Calculated properties

crystal	system	functional	remark	result
SiH₄ on F-precovered (14.4 F/nm²) Ru/Si-terminated CsCl-type RuSi(110)	slab cell with a surface area of 0.97 nm²	rev-vdW-DF2	the surface itself rearranges; an adsorbed state may be short-lived; only a state on top of the layer, and a chemisorbed one may have been missed; it may split as it lands; the layer has a lower arrangement that the search missed; may include a further rebuilding of the surface; the layer is metastable	Si-H bond length within the adsorbate 1.49 Å
SiH3Cl adsorbed on Si-terminated PtSi(011) (axes b < a < c) precovered with 3.8 CH2CHCH2 per nm²	slab cell with a surface area of 1.58 nm²	rev-vdW-DF2	-	Si-H bond length within the adsorbate 1.49 Å; Si-Cl bond length within the adsorbate 2.08 Å